| Compound | Space group | Method | Bulk modulus [GPa] |
|---|---|---|---|
| NbTe2 | P63/mmc, no. 194 | r2SCAN+rVV10 | 34 |